DFT results

| crystal | symmetry | functional | remark | alloy formation energy referenced to the P3121 phases of selenium and sulfur [meV per atom] |
|---|---|---|---|---|
| SeS | P2 | PBE+D3(BJ) | doubtful: the cell and its end members may not have kept one structure | 42.69 |
| SeS$_{2}$ (selenium disulphide) | C2 | PBE+D3(BJ) | - | 27.34 |
| SeS$_{5}$ | C2 | PET-OMAD-S (machine-learned potential) | doubtful: it includes the strain energy of another functional's geometry | 14.24 |